r²SCAN+rVV10 gives the reaction HI(g) → I(surface) + 1/2 H2(g) on clean Pt(111) surface after uptake of 3.7 I atoms/nm² (surface area of 0.80 nm² per cell) (remark: this method missed its lab check; r2SCAN+rVV10's magnetism here may be an artefact) a mean reaction energy between zero coverage and this coverage of -1.88 eV. ωB97M-V//ωB97X-D3(BJ) gives the gas-phase reaction Mo(MeCp)(CO)(NO) + SiH3OH → MoH(OSiH3)(MeCp)(CO)(NO) (second reactant: a molecular model of a lone silanol, in its smallest model; surface modeled: silica) (remark: not checked against measurements) an enthalpy of activation at 298 K (singlet pathway, from separated reactants) of -15.8 kJ mol⁻¹.